DFT (PBEsol) gives the band of the P-H stretch of PH2 bonded to Si (2 modes per cell) at the reacting site after the step PH3(g) → PH2* + H* (at the two atoms of one dimer (bare Si and bare C)) on clean Si(001)-(2×1) surface (2.4 nm² cell) (remark: not checked against measurements; the product may have lower forms) an infrared intensity (per cell, field normal to the surface) of 3.5 km/mol.

optB88-vdW//rev-vdW-DF2 gives SiI3CH3_ads → CH3_ads + SiI3_ads on ScSi(010) (Sc/Si-term., c < a < b) (remark: the same calculation in rev-vdW-DF2 missed its lab check; it probably has a faster way to split; only an estimate, as no saddle converged; a reactant or product has no intact minimum) an energy of the transition state relative to the gas-phase reactant of -1.23 eV.

ωB97M-V/SMD//B3LYP-D4 gives the aqueous oxidation of the Si-Ge bond of SiH2-Ge on an edge of a ten-atom cage cut from silicon and capped with H, as on a (100) face, with Si elsewhere (a cluster model of SiGe) by peracetic acid (3 further explicit waters, etchant at 1 mol/L, one-step oxidation) (remark: this method missed its lab check) a Gibbs energy of the reactant complex relative to the separated reactants (25 °C) of 22.1 kJ/mol and a Gibbs energy of the product complex relative to the separated reactants (25 °C) of -380.3 kJ/mol.

DFT (LDA) predicts that wurtzite AlN with Sr on 8.33% of the cation sites and Sn on 8.33% of the cation sites (stress-free, one quasi-random Al40Sr4Sn4N48 cell, uniform polarization reversal through the layered hexagonal structure) (remark: the same calculation in r2SCAN+rVV10 missed its lab check; real films switch at far lower fields) has an intrinsic coercive field from the path's steepest slope (forward) of 29.7 MV/cm and an intrinsic coercive field from the path's steepest slope (backward) of 28.5 MV/cm.

r2SCAN+rVV10 on r2SCAN geometries predicts that the recoil ejection of O from the surface of Si0.5Ge0.5(100)-(2×1) with one H on each dimer atom, then O added at 6.5 per nm² (kick along the outward normal to the O atom, which has 1 O-Ge and 1 O-Si bonds to the surface and lies 1.23 Å below the highest atom, 1.22 nm² cell at 0 K) (remark: not checked against measurements) has a frozen-atom removal energy (to take neutral O far away with every atom frozen) of 7.98 eV.

ωB97M-V//ωB97X-D3(BJ) gives the gas-phase dissociation AlCl2(iPr-amd) → AlCl2 + iPr-amd (iPr-amd: N,N'-diisopropylacetamidinato) (remark: not checked against measurements) a bond dissociation energy at 0 K of 5.52 eV.

DD-r2SCAN gives silver incorporated on the cadmium sublattice in cadmium telluride (net spin 1 μB at charge 0 and 0 μB at charge -1) a transition level above valence band (0/-1) of 0.27 eV and a transition level below conduction band (0/-1) of 1.53 eV. As measured, CdTe (F-43m) has a defect level above the valence band of 0.107 eV (for Ag, acceptor, substitutional on Cd site) and a defect level above the valence band of 108 meV (for Ag, acceptor).

HSE06 on r2SCAN geometries predicts that orthorhombic Pmc2₁ MgZnO2 with Al at 2.6×10²¹ cm⁻³ on 12.5% of Mg sites (ordered alloy, periodic array of neutral dopants, at the undoped r2SCAN lattice, no spin-orbit coupling) (remark: this method missed its lab check) has a calculated change in the band gap on doping (between the host-like band edges) of -0.317 eV.

HSE06 on r2SCAN geometries predicts that an O atom (bonded to 1 In and 3 Zn; 3.35 Å from the defect) at an O vacancy with one H 3.6 Å away (charge -1; as H on metal; the missing O was bonded to 1 In, 2 Ga and 1 Zn; the metals nearest to the vacant site are Ga at 1.3 Å, In at 1.7 Å, Zn at 2.7 Å, Ga at 3.1 Å and Zn at 3.3 Å) in a-In–Ga–Zn–O with cation ratio In:Ga:Zn = 2:1:3 (remark: such values missed their lab check; a learned potential made the glass; metals trap two of the electrons, and in HSE06 such forms are almost never as stable as charge +1) has a quadrupole coupling C_Q of ¹⁷O of -3.31 MHz.

HSE06-D3(BJ)//r2SCAN+rVV10 gives the reaction Zr* + F* + Ga(NMe2)3(g) → Zr(NMe2)* + GaF(NMe2)2(g) at a top Zr atom (originally bonded to 6 F; already out on the surface, 6.4 Å from its lattice site) on fluorinated m-ZrO2(-111), F areal density 18.0 × 10¹⁴ cm⁻² (in a rebuilt form of the surface, 1.33 nm² cell) (remark: not checked against measurements; includes a rearrangement of the surface; the surface has many rebuilt forms, and lower ones may exist; the surface is metastable, as it has a lower form) a reaction energy of the ligand's uptake of 0.03 eV.

hybrid DFT (HSE06) gives a defect pair of boron incorporated on the silicon sublattice and phosphorus incorporated on the silicon sublattice in disilicon dinitride oxide [Cmc2_1, #36] (in its lowest form at each charge) (remark: the pair may not be bound; it may have changed its form; not checked against measurements) a transition level above the valence band top at -2% biaxial strain in the (001) plane (0/-2) of 5.422 eV.

hybrid DFT (HSE06) predicts that interstitial O in amorphous In-Ga-O with an In/Ga atomic ratio of 1/1 (mean over 3 sites with 3 In + 1 Ga around the defect's anion) (remark: a learned potential made the glass; not checked against measurements; it may sooner change its charge at some sites; a lower hop is often missed) has a lowest single-hop barrier (charge -2, the spare oxide ion moves on) of 0.80 eV.